{"formula": "Hf2SeSF4", "sg": "P4/mmm", "xc": "CHGNet 0.3.0 (machine-learned potential)", "volume [Å³/atom]": 22}